Calculated properties

[DFT (PBEsol)] orthorhombic Al5IrTi2 in C222: elastic Debye temperature = 452.7 K
[rVV10] monoclinic Nb2HfSe5Te in Cm: volume = 24.5 Å³ per atom
[DFT (r2SCAN)] hexagonal Y2CN2O2 in P6_3/mmc, +2.25% uniaxial strain along [0001]: mean transverse strain = -0.670 %
[DFT-LDA] cubic TlAuYLi in F-43m: shear modulus (Hill average) = 43.09 GPa, Young's modulus (Hill average) = 111.5 GPa, elastic constant C11 = 121.1 GPa, elastic constant C12 = 74.40 GPa, elastic constant C44 = 64.92 GPa
[r2SCAN+D3(BJ)] trigonal GeInSbSe in P3m1: energy of formation = -0.28 eV per atom
[DFT (PBEsol)] trigonal PbPtPO6 in P312: density of states within about 0.2 eV of the Fermi level = 0.713 states/eV per atom, shear modulus (Hill average) = 47.27 GPa, Young's modulus (Hill average) = 119.3 GPa, elastic constant C11 = 254.5 GPa, elastic constant C12 = 131.9 GPa, elastic constant C13 = 42.25 GPa
[DFT (PBEsol)] tetragonal Ti2SrKO6 in P4/mmm: volume = 11.9 Å³ per atom
[MACE-MPA-0 (machine-learned potential)] tetragonal Ga3B4P7 in I-4m2: energy of formation = -0.20 eV per atom
[DFT (r2SCAN)] rhombohedral Al2In3P2Sb3 in R3m, -1.5% uniaxial strain along [1-100]: mean transverse strain = 0.425 %
[DFT (PBEsol)] tetragonal AuKGe2 in P4/mmm (remark: doubtful: the gap is so narrow that the bands may be inverted): hole mass (harmonic mean over directions) = 0.429 m_e
[DFT (r2SCAN)] In4P2AsSb in P3m1, -3% biaxial strain in the (0001) plane (remark: without LO-TO splitting): top optical phonon = 330 cm⁻¹
[optB88-vdW] monoclinic Cd3MgTe2SSe in Pm: hole mass (harmonic mean over directions) = 0.252 m_e